First-principles data

[HSE06 on r2SCAN geometries] amorphous gallium zinc oxide with an atomic Ga:Zn ratio of 1:2, Ga atom (with a share of the trapped electrons; neighbours O at 1.90, 1.94 and 1.97 Å; nearest metal Zn at 2.40 Å; 1.92 Å from the defect) at an O vacancy holding one H (charge -1; as H on metal; the missing O was bonded to 2 Ga and 1 Zn; nearest metals Zn at 1.8 Å, Ga at 1.9 Å, Ga at 2.1 Å, Zn at 2.7 Å and Ga at 3.4 Å) (remark: such values missed their lab check; a learned potential made the glass; metals trap two of the electrons, and in HSE06 such forms are almost never as stable as charge +1): ⁷¹Ga QCC (C_Q) = -28.9 MHz, electric field gradient asymmetry parameter = 0.26
[PBEsol at r2SCAN's lattice] zinc-blende gallium(III) phosphide, O at the P position (O_P), charge state -1, Cs symmetry: mean O–Ga distance over 2 neighbors of the defect O atom in a 64-site cell with one k-point = 1.923 Å
[rev-vdW-DF2] bare Cu(110), ordered monolayer of the phosphonic acid C18H39O3P (R-PO(OH)2 → RPO3H* + ½ H2, R = octadecyl), 3.72 molecules per nm², 1 per cell (remark: this kind of calculation missed its lab check; such changes were mostly too negative; a thicker slab binds a little more weakly): ΔΦ = -0.68 eV
[optB88-vdW//rev-vdW-DF2] H transfer to the surface (Si3H8* → SiH3SiH2SiH2* + H*) on the Si-terminated Mo3Si(110) slab with a preadsorbed Br layer of 7.4 atoms nm⁻², simulation cell of 1.35 nm² in the surface plane (remark: not checked against measurements; it may split as it lands): ΔE of reaction with adsorbates at infinite separation = 0.43 eV
[DFT (r2SCAN)] heavily titanium-doped 3C-SiC (F-43m, doping concentration 1.5×10²¹ cm⁻³, 3.12% C-site substitution), neutral impurities periodically arranged on sites of 3m symmetry, undoped crystal's r2SCAN cell dimensions, no spin-orbit interaction (remark: not checked against measurements): calculated mean energy of the Ti d level in the gap (above the valence band edge) = 1.41 eV, calculated bottom of the Ti d level in the gap (above the valence band edge) = 1.02 eV, calculated top of the Ti d level in the gap (above the valence band edge) = 2.00 eV, filling of the Ti d level in the gap = 100 %, share on Ti of the Ti d level in the gap = 44 %
[hybrid DFT (HSE06)] wurtzite AlN [P63mc], Ga on Al's site next to Zn on Al's site, charge 0, spin 1/2, about Cs symmetry, nucleus: Zn with 4 N at 1.96 to 2.21 Å, part of the defect, 2.21 Å from the atom with the most spin (remark: the isotropic part lacks core polarization): ⁶⁷Zn A-tensor principal value closest to zero = -32.9 MHz, middle ⁶⁷Zn A-tensor principal value (ordered by magnitude) = -58.7 MHz, ⁶⁷Zn A-tensor principal value (largest by magnitude) = -60.9 MHz
[r2SCAN on HSE06 geometries] m-hafnia, vanadium at the Hf position, charge -1, spin 1, about C1 symmetry, nucleus: Hf with 7 O at 2.04 to 2.25 Å, 3.4 Å from the atom with the most spin: net spin within the atom's Voronoi cell = 0.001 electrons
[r2SCAN+rVV10//rev-vdW-DF2] reaction Ru(chd)(CO)3* → Ru(cyclo[CH2CHCHCHCHCH])(CO)3* + H* on Al-terminated RuAl(100) precovered with 1.9 CH3CH(CH2)CH3 per nm², 1.61 nm² cell, chd: 1,3-cyclohexadiene (remark: the same calculation in rev-vdW-DF2 missed its lab check on clean surfaces' barriers; any barrier to entering the layer is left out): E_TS − E(gas-phase reactant) = -0.28 eV
[DFT (r2SCAN)] Ag at the Σ3 (112)[1-10] symmetric tilt grain boundary in fcc Ir, one solute atom per 0.72 nm² (remark: only its sign was checked against measurements): change in ideal work of separation per segregant atom, Rice-Wang thermodynamic model, segregant remaining at its as-fractured site (negative if embrittling) = -0.52 eV, areal change in separation energy caused by the solute, with no solute rearrangement to other sites on the fracture surface = -0.12 J/m²
[DFT (PBEsol)] Pca21-phase HfO2 doped with 3.12% Al and 3.12% Y (cation-site basis) and containing 1.56% compensating O vacancies (O-site basis), zero external stress, single Hf30AlYO63 SQS cell, concerted ferroelectric switching via tetragonal geometry (remark: not checked against measurements; the tetragonal structure is distorted): polarisation switching barrier = 56.3 meV per formula unit, energy of the switched state relative to the initial state, with the dopant sites unchanged = 8.2 meV per formula unit, spontaneous polarization P_s (half the switched charge along c) = 48.5 μC cm⁻²
[RPBE ΔSCF on r2SCAN+rVV10 geometries] Ru(0001)-(1×1)-H with H in all fcc hollows, C atom (bonded to 3 H, and to Ru of the surface) of intact adsorbed CH3, coverage = 0.99/nm2 (remark: at best metastable, as a reacted form is lower): E_B(C 1s) (E_F = 0, calibrated to one experimental line) = 282.80 eV
[BEEF-vdW on rev-vdW-DF2 geometries] clean GaN(10-10), ordered monolayer of the phosphonic acid C11H26NO3P (R-PO(OH)2 → RPO3H* + H*, R = 11-aminoundecyl, H* on a surface anion), coverage 2.43 molecules nm⁻², 2 per surface cell (remark: not checked against measurements; protons moved, so the layer isn't quite the equation's product): reaction energy per molecule relative to the uncoated surface and gas-phase molecules (negative = favorable) = -5.51 eV
[ωB97X-D3(BJ)] gas-phase reaction of Pt(CH3)2(CO)2 with CH3OH giving the oxidative-addition product PtH(CH3O)(CH3)2(CO)2: Hirshfeld partial charge on the Pt atom of the first reactant = 0.27 e, length of the reacting O–H bond in the second reactant = 0.96 Å, Mayer's bond order for the reacting oxygen-hydrogen bond in the second-listed reactant = 0.98, net atomic charge of O in the second reactant from Hirshfeld analysis = -0.26 e
[r2SCAN on r2SCAN+rVV10 geometries] clean Co(0001), surface Co atom (bonded to H and 9 Co; level with the adsorbate-free surface's top heavy atom; one of 4 alike) beside the adsorbed product of the step H2 → H* + H* (H2 dissociates at a bond to H), coverage = 1.19/nm2 (remark: the product may have lower forms): net Bader charge of the cobalt atom in the ground state = 0.08 e, final-state Bader charge of Co, including the core-hole charge = -0.04 e, ground-state spin moment on the cobalt atom = 1.83 μ_B, site-resolved Co spin moment after core-hole creation = 0.49 μ_B
[HSE06//r2SCAN+rVV10] rearranged form of bare β-Ga2O3(010), after adsorbing 20.4 H per nm², reaction 1/2 H2(g) → H(surface), 1.37 nm² cell (remark: not checked against measurements; a rebuilt layer, which a real surface needn't reach): average reaction energy from 14.6 per nm² to this coverage = 0.17 eV
[optB86b-vdW] MoSe2/WSe2/WSe2 trilayer with AbA BaB AbA stacking (bottom to top), site letters run upward, cations lowercase and anions uppercase, layers constrained to equal in-plane lattice constants (remark: not checked against measurements; sensitive to the choice of valence shells): interlayer binding energy per unit area per interface = 25.32 meV/Å^2